First-principles data

triclinic CuW<sub>3</sub>TeI<sub>5</sub> (P-1, no. 2) by r2SCAN+rVV10 => density 7.62 g/cm³, energy relative to the most stable decomposition products 50 meV per atom, E<sub>coh</sub> 4.05 eV/atom
PaXeF9 (P1) by r2SCAN+D4 => density 5.18 g/cm³
monoclinic BiHgAuS<sub>3</sub> (Cc, no. 9) by r2SCAN+rVV10 => density 7.65 g/cm³, energy relative to the most stable decomposition products 103 meV per atom, E<sub>coh</sub> 2.91 eV/atom
tetragonal ZrVSi (I4/mmm, no. 139) by DFT-r2SCAN => density 5.77 g/cm³